Simulation summary

With DFT-r2SCAN, we obtain for cuspidine-type Pr₄Ga₂O₉ an average atomic basin volume of praseodymium from Bader analysis of 18.0 Å3, an average atomic basin volume of gallium from Bader analysis of 9.8 Å3 and an average atomic basin volume of oxygen from Bader analysis of 16.5 Å3.
Calculations on C₁₈H₁₂N₂O₄ [#15] with r²SCAN+rVV10 yield an average atomic basin volume of carbon from Bader analysis of 10.7 Å3, an average atomic basin volume of hydrogen from Bader analysis of 6.5 Å3, an average atomic basin volume of oxygen from Bader analysis of 16.4 Å3 and an average atomic basin volume of nitrogen from Bader analysis of 7.1 Å3.